DFT results

amorphous LaAlO3, one Kr atom, at one cell's bottleneck, in a ring of 1 Al, 4 La and 5 O atoms, centred 1.32 Å from the nearest atom of the undisturbed glass, closest contact Kr to O 2.73 Å
functional: rev-vdW-DF2 on r²SCAN+rVV10 geometries
remark: not checked against measurements; a learned potential made the glass; bonds of the glass change; a lower path may be missing; counted from a lower form of the glass
activation energy for diffusion, from the most stable site to the top of the easiest path through the glass: 3.75 eV

amorphous La2Si2O7, one Kr atom, at one cell's bottleneck, centred 1.98 Å from the nearest atom of the undisturbed glass, closest contact Kr to O 2.78 Å
functional: PBE0-D3(BJ) on r²SCAN+rVV10 geometries
remark: not checked against measurements; a learned potential made the glass; bonds of the glass change; the gas only turns or shifts at the saddle; a lower path may be missing; counted from a lower form of the glass
activation energy for diffusion, from the most stable site to the top of the easiest path through the glass: 2.81 eV